DFT results

PBE0-D3(BJ)//ωB97X-D3(BJ) run on e + SnFBr → Br + SnF+ + 2e (dissociative ionization, gas phase) (remark: not checked against measurements) finished: thermodynamic threshold energy at 0 K = 10.78 eV
PBE0-D3(BJ)//ωB97X-D3(BJ) run on gas-phase dissociative electron attachment e⁻ + InPhCl2 → InPhCl⁻ + Cl (remark: not checked against measurements) finished: thermodynamic threshold energy at 0 K = 1.58 eV
ωB97M-V//ωB97X-D3(BJ) run on gas-phase dissociative ionization e⁻ + AlH(tBu) → AlH⁺ + tBu + 2 e⁻ (remark: not checked against measurements) finished: thermodynamic threshold energy at 0 K = 9.47 eV
r2SCAN-D4//ωB97X-D3(BJ) run on the gas-phase dissociative electron attachment e⁻ + AuCl(NH3) → Au(NH3) + Cl⁻ (remark: not checked against measurements) finished: thermodynamic threshold energy at 0 K = 0.84 eV
CCSD(T)//ωB97X-D3(BJ) run on dissociative electron ionisation of an isolated IrOF2 molecule giving neutral IrOF, F⁺ and 2 outgoing electrons (remark: not checked against measurements; some of this molecule's thresholds have a large triples correction) finished: thermodynamic threshold energy at 0 K = 20.31 eV
r2SCAN-D4//ωB97X-D3(BJ) run on gas-phase dissociative ionization e⁻ + CNMe → CN + CH3⁺ + 2 e⁻, parent molecule: methyl isocyanide finished: thermodynamic threshold energy at 0 K = 14.16 eV
CCSD(T)//ωB97X-D3(BJ) run on Cl⁻ + CHClI⁺ ion-pair channel of gas-phase CHCl2I under electron impact (remark: not checked against measurements) finished: thermodynamic threshold energy at 0 K = 7.56 eV
ωB97M-V//ωB97X-D3(BJ) run on gas-phase dissociative attachment (e + InH(OH) → OH⁻ + InH) (remark: not checked against measurements) finished: thermodynamic threshold energy at 0 K = 0.71 eV